When interstitial O at the asymmetric 48.9° grain boundary (1 -4 0)/(-10 -2 7) (Σ51) in bcc Mo (site ranked 76 of 121 from the most stable by a learned potential, 0.81 solute atoms per nm²) is calculated with r2SCAN (remark: the solute changed the boundary's structure), the shortest oxygen-molybdenum distance is 2.01 Å, the net Bader charge of the O solute atom is -1.25 e and the atomic volume of the O solute (Voronoi) is 11.9 Å³.